[r2SCAN+rVV10 on rev-vdW-DF2 geometries] bare wurtzite ZnO(10-10), ordered monolayer of the phosphonic acid C8H19O3P (R-PO(OH)2 → RPO3H* + H*, R = octyl, H* on a surface anion), coverage 2.98 molecules nm⁻², 1 per surface cell (remark: this kind of calculation missed its lab check; such changes were mostly too negative): work function change upon coating (vacuum level shift, no band bending) = -0.52 eV
[rev-vdW-DF2] bare (101) surface of anatase TiO2, ordered monolayer of the phosphonic acid C11H25O3P (R-PO(OH)2 → RPO3H* + H*, R = undecyl, H* on a surface anion), coverage 3.45 molecules nm⁻², 2 per surface cell (remark: this kind of calculation missed its lab check; such changes were mostly too negative): work function change upon coating (vacuum level shift, no band bending) = -1.36 eV
[r2SCAN+rVV10 on rev-vdW-DF2 geometries] pristine Cu2O(111), ordered monolayer of the amine C6H7N (R-NH2 → RNH2*, R = phenyl), coverage 3.23 molecules nm⁻², 1 per surface cell (remark: this kind of calculation missed its lab check; such changes were mostly too negative; a non-stoichiometric surface may be more stable; includes a rearrangement of the surface): work function change upon coating (vacuum level shift, no band bending) = -1.93 eV
[rev-vdW-DF2] bare (0001) surface of α-Al2O3, ordered monolayer of the phosphonic acid C4H11O3P (R-PO(OH)2 → RPO3H* + H*, R = butyl, H* on a surface anion), coverage 5.11 molecules nm⁻², 1 per surface cell (remark: this kind of calculation missed its lab check; such changes were mostly too negative; protons moved, so the layer isn't quite the equation's product; includes a rearrangement of the surface): work function change upon coating (vacuum level shift, no band bending) = -0.18 eV